Computed values

formation of surface-bound Al(N(CH3)2)F and N(CH3)2 species from adsorbed Al(N(CH3)2)2F on the (110) face of RuAl terminated by aluminum and ruthenium; harmonic transition-state theory on rev-vdW-DF2 (remark: this method missed its lab check on barriers); log10 of the forward rate constant in s⁻¹ (200 °C) 7.2; log10 of the forward rate constant in s⁻¹ (300 °C) 8.1; log10 of the forward rate constant in s⁻¹ (400 °C) 8.8; log10 of the backward rate constant in s⁻¹ (300 °C, per site at unit coverages) 10.1; log10 of the reaction probability per collision from the gas (300 °C) 0.0
H2O* → OH* + H* on Mo(110) precovered with 12.5 CO/nm², supercell area of 1.12 nm²; harmonic transition-state theory on rev-vdW-DF2 (remark: this method missed its lab check on clean surfaces' barriers); log10 of the forward rate constant in s⁻¹ (200 °C) 8.0; log10 of the forward rate constant in s⁻¹ (300 °C) 9.0; log10 of the forward rate constant in s⁻¹ (400 °C) 9.7; log10 of the backward rate constant in s⁻¹ (300 °C, per site at unit coverages) -0.5
HCOOH* → HCOO* + H* on Cp-precovered Rh(111) (1.3 Cp/nm²), supercell area of 1.57 nm²; harmonic transition-state theory on r2SCAN+rVV10//rev-vdW-DF2 (remark: the same calculation in rev-vdW-DF2 missed its lab check on clean surfaces' barriers; the slab's lower magnetic state isn't used); log10 of the forward rate constant in s⁻¹ (200 °C) 11.9; log10 of the forward rate constant in s⁻¹ (300 °C) 12.0; log10 of the forward rate constant in s⁻¹ (400 °C) 12.2; log10 of the backward rate constant in s⁻¹ (300 °C, per site at unit coverages) 3.5
reaction Al(hfac)I* → Al(hfac)* + I* on Al/Cu-terminated θ-CuAl2(101), hfac: hexafluoroacetylacetonate; harmonic transition-state theory on rev-vdW-DF2 (remark: this method missed its lab check on barriers); log10 of the forward rate constant in s⁻¹ (200 °C) 9.5; log10 of the forward rate constant in s⁻¹ (300 °C) 10.1; log10 of the forward rate constant in s⁻¹ (400 °C) 10.5; log10 of the backward rate constant in s⁻¹ (300 °C, per site at unit coverages) 10.7
the reaction AlH(CH3)2* → Al(CH3)2* + H* on Al/Co-terminated CoAl(110) precovered with 6.6 Cl per nm², 0.91 nm² cell; harmonic transition-state theory on rev-vdW-DF2 (remark: this method missed its lab check on clean surfaces' barriers); log10 of the forward rate constant in s⁻¹ (200 °C) 11.1; log10 of the forward rate constant in s⁻¹ (300 °C) 11.5; log10 of the forward rate constant in s⁻¹ (400 °C) 11.7; log10 of the backward rate constant in s⁻¹ (300 °C, per site at unit coverages) 8.9; log10 of the reaction probability per collision from the gas (300 °C, if the layer doesn't block it) 0.0
the reaction SiH3N(CH3)2* → N(CH3)2* + SiH3* on Co/Si-terminated CoSi(100) precovered with 4.3 PF3 per nm², 1.17 nm² cell; harmonic transition-state theory on r2SCAN+rVV10//rev-vdW-DF2 (remark: the same calculation in rev-vdW-DF2 missed its lab check on clean surfaces' barriers; an adsorbed state may be short-lived; only an estimate, as no saddle converged; the slab's lower magnetic state isn't used; may be too fast, as any rise to the separated fragments isn't counted); log10 of the forward rate constant in s⁻¹ (200 °C) -9.2; log10 of the forward rate constant in s⁻¹ (300 °C) -5.6; log10 of the forward rate constant in s⁻¹ (400 °C) -3.2
RuF5* → RuF4* + F* on Ru(0001) precovered with 4.9 C2H5/nm², supercell area of 1.02 nm²; harmonic transition-state theory on RPBE//rev-vdW-DF2 (remark: the layer rearranges into a higher form than its reference, and a lower one may exist; the layer has a lower arrangement that the search missed; the search may have missed a lower arrangement of the layer; may be too fast, as any rise to the separated fragments isn't counted; further bonds break past the saddle); log10 of the forward rate constant in s⁻¹ (200 °C) 11.6; log10 of the forward rate constant in s⁻¹ (300 °C) 11.9; log10 of the forward rate constant in s⁻¹ (400 °C) 12.1
dissociation of adsorbed Al(CH3CH(CH2)CH3)F into adsorbed Al(CH3CH(CH2)CH3) and adsorbed F on the Al-terminated NiAl(100) surface; harmonic transition-state theory on optB88-vdW//rev-vdW-DF2 (remark: the same calculation in rev-vdW-DF2 missed its lab check on barriers); log10 of the forward rate constant in s⁻¹ (200 °C) 9.0; log10 of the forward rate constant in s⁻¹ (300 °C) 9.6; log10 of the forward rate constant in s⁻¹ (400 °C) 10.1; log10 of the backward rate constant in s⁻¹ (300 °C, per site at unit coverages) 5.9